substitutional N on an O site near the amorphous Al2O3/amorphous InGa3Zn2O8 interface, layer: amorphous Al2O3, distance from interface 1: 5.2 Å, bonded atoms: 4 Al by HSE06 hybrid DFT (remark: one site in one model; this method missed its lab check) -> E_t − E_v (0/-1), a-InGa3Zn2O8 2.24 eV, E_C − E_t (0/-1, a-InGa3Zn2O8) 0.62 eV, E_t − E_v (0/-1), a-Al2O3 1.88 eV, E_C − E_t (0/-1, a-Al2O3) 3.55 eV
C_O-H complex near the a-HfO2/a-InGa3Zn2O8 interface, at a depth of 1.9 Å in amorphous InGa3Zn2O8 from interface 1 by HSE06 hybrid DFT (remark: one site in one model; one charge is only metastable; the passivant doesn't stay bonded at the defect; includes a wider rearrangement of the stack; its depth differs with its charge; this method missed its lab check) -> E_t − E_v (+5/+4), a-InGa3Zn2O8 4.93 eV